First-principles data

| formula | system | method | remark | result |
|---|---|---|---|---|
| bare Cu(111) | reaction [C4H3S]* + HfCp(NMe2)3 → NMe2* + [C4H3S]Hf(C5H5)(NMe2)2* (HfCp(NMe2)3 = (cyclopentadienyl)tris(dimethylamido)hafnium) at a full inhibitor layer of thiophene (bound by thiophene → C4H3S* + ½ H2; 4.7 per nm²), 1.48 nm² cell, gas at 10 Pa | transition-state theory on optB88-vdW//r²SCAN+rVV10 | not checked against measurements; a structure isn't fully relaxed; from a constrained structure, not a true saddle; with estimated vibrations | log10(k/s⁻¹) from the adsorbed state at 250 °C -23.2 |
| clean W(110) | reaction Si(OH)(OtBu)3 → Si(OH)(OtBu)2* + OtBu* (Si(OH)(OtBu)3 = tris(tert-butoxy)(hydroxy)silane) at a full inhibitor layer of butanethiol (bound by BuSH → C4H9S* + ½ H2; 6.1 per nm²), supercell area of 1.48 nm² | optB88-vdW//r²SCAN+rVV10 | not checked against measurements; a surface atom is drawn up, over an unknown barrier; from a constrained structure, not a true saddle | apparent barrier (transition state vs. separated reactants) 12.17 eV; barrier height measured from the adsorbed state 13.05 eV; increase in TS energy caused by the inhibitor, relative to the uninhibited surface, each at its best site 13.72 eV |
| bare TiN(100) | reaction [C4H9S]* + AlH3(NMe3) → H* + [C4H9S]AlH2(NMe3) (AlH3(NMe3) = trihydrido(trimethylamine)aluminium) at a full inhibitor layer of butanethiol (bound by BuSH → C4H9S* + ½ H2; 5.6 per nm²), less one molecule per cell,, 1.78 nm² cell, gas at 10 Pa | transition-state theory on optB88-vdW//r²SCAN+rVV10 | not checked against measurements; from a constrained structure, not a true saddle; its electronic state is in doubt; the products lie above the transition state; the reference layer relaxed to a lower form; the top may be a constrained point on the way into the layer; with estimated vibrations | log10(k/s⁻¹) from the adsorbed state at 250 °C 6.0 |
| clean Mo(110) | reaction MoO2Cl2 → MoO2Cl2* (between the inhibitors) at a full inhibitor layer of pyridine (bound by pyridine → C5H4N* + ½ H2; 4.6 per nm²), 1.54 nm² slab cell, gas phase at 10 Pa | transition-state theory on r²SCAN+rVV10 | not checked against measurements; from a constrained structure, not a true saddle; the adsorbed precursor is ionized, so this holds only at about one per cell; the inhibitors move aside, over an unknown barrier; the top may be a constrained point on the way into the layer; the top may be too high; with estimated vibrations | log₁₀ of the Arrhenius prefactor for the surface reaction starting from the adsorbed state, in s⁻¹, at 400 °C 11.8 |
| native oxide of Co metal (wurtzite CoO(0001) model, 5.7 bridging OH groups per nm²) | dicarbonyl(cyclopentadienyl)(ethyl)ruthenium adsorbed, supercell area of 1.40 nm² | rev-vdW-DF2//r²SCAN+rVV10 | not checked against measurements; this method nearly closes the oxide's gap | molecular adsorption energy (negative if bound) -0.53 eV |
| OH-terminated amorphous SiO2 (4.1 OH nm⁻²) | triisobutylaluminium adsorbed on a full inhibitor layer of (dimethylamino)trimethylsilane (bound by SiMe3(NMe2) + H* → SiC3H9* + C2H7N; 2.8 per nm²), supercell area of 1.45 nm² | r²SCAN+rVV10 | not checked against measurements; one patch of a glass that a learned potential made; the slab has a lower form | molecular adsorption energy (negative if bound) -0.70 eV |
| OH-terminated amorphous HfO2 (6.7 OH nm⁻²) | reaction HfCl4 → HfCl3* + Cl* at a full inhibitor layer of butyltrihydroxysilane (bound by Si(nBu)(OH)3 + OH* → SiC4H11O3* + H2O; 4.2 per nm²), less one molecule per cell,, 1.19 nm² slab cell, gas phase at 10 Pa | transition-state theory on r²SCAN+rVV10 | not checked against measurements; from a constrained structure, not a true saddle; one patch of a glass that a learned potential made; other bonds change too; the inhibitors move aside, over an unknown barrier; the product can fall back, so it assumes a further step that takes 1 s; the reference layer relaxed to a lower form; the top may be a constrained point on the way into the layer; with estimated vibrations | log₁₀ of the net reaction rate per surface site (s⁻¹) at 150 °C, side reactions ignored -1.4; log₁₀ of the net reaction rate per surface site (s⁻¹) at 250 °C, side reactions ignored -1.1; log₁₀ of the net reaction rate per surface site (s⁻¹) at 350 °C, side reactions ignored -1.3 |
| bare Ru(0001) | bis(cyclopentadienyl)dimethylhafnium adsorbed on a full inhibitor layer of bis(dimethylamino)dimethylsilane (bound by SiMe2(NMe2)2 → SiC6H17N2* + ½ H2; 1.9 per nm²), 1.57 nm² cell | transition-state theory on rev-vdW-DF2//r²SCAN+rVV10 | not checked against measurements; with estimated vibrations | log10[k_des,mol (s⁻¹)] at 150 °C 12.3 |
| NH2/NH-terminated amorphous Si3N4 (4.3 NH2/nm², 4.3 NH/nm²) | tetrakis(dimethylamido)hafnium adsorbed on a full inhibitor layer of phenol (bound by phenol → C6H5O* + H*; 1.7 per nm²), less one molecule per cell,, supercell area of 1.16 nm² | HSE06-D3(BJ)//r²SCAN+rVV10 | not checked against measurements; one patch of a glass that a learned potential made; the slab has a lower form | molecular adsorption energy (negative if bound) -1.23 eV |
| Si(100)-(2×1), with one Cl on each dimer atom | reaction Ru(PhEt)(Et-chd) → Ru(PhEt)* + Et-chd (Ru(PhEt)(Et-chd) = (1-ethyl-1,4-cyclohexadiene)(ethylbenzene)ruthenium), 1.18 nm² cell | optB88-vdW//r²SCAN+rVV10 | r2SCAN+rVV10 missed its lab check on barriers; a lower path may exist; a spin crossing wasn't calculated; an electron probably moves on adsorption; crowded by its periodic images | barrier height measured from the adsorbed state 1.95 eV |
| CoSi2(111) terminating in a Si-Co-Si sandwich layer, without adsorbates | full inhibitor layer of aniline (bound by aniline → C6H6N* + H*), 1.10 nm² periodic slab, molecular surface concentration 3.6 nm⁻² | r²SCAN+rVV10 | - | average N-Co bond length to the surface 2.12 Å; average N-Si bond length to the surface 1.79 Å; mean q_B of the largest adsorbed fragment of each molecule -0.71 e; change in the cell's dipole moment from the uninhibited surface (positive if its positive end points outward) 1.04 e Å |
| hydroxylated (0001) face of hexagonal La2O3 at an areal OH density of 10.0 nm⁻² | reaction O-H* + Ru(EtCp)2 → O-Ru(EtCp)* + EtCpH (Ru(EtCp)2 = bis(ethylcyclopentadienyl)ruthenium), 1.20 nm² slab cell, gas phase at 10 Pa | transition-state theory on r²SCAN+rVV10 | this method missed its lab check on sticking probabilities; the slab has a lower form; the surface has many forms, and lower ones may exist | log₁₀ of the net reaction rate per surface site (s⁻¹) at 150 °C, side reactions ignored -16.6; log₁₀ of the net reaction rate per surface site (s⁻¹) at 250 °C, side reactions ignored -13.7; log₁₀ of the net reaction rate per surface site (s⁻¹) at 350 °C, side reactions ignored -11.7; log₁₀ of the net reaction rate per surface site (s⁻¹) at 450 °C, side reactions ignored -10.3 |